DFT results

Formula  Symmetry  Functional  ΔEf [eV per atom]
CaCeBi2O6  P-1  DFT (r2SCAN)  -2.4
Tl2CdO2Cl4  P21/m  r2SCAN+rVV10  -1.1
Sc2CI2  R-3m  optB86b-vdW  -1.0
LaRuGa  P4/nmm  DFT (r2SCAN)  -0.6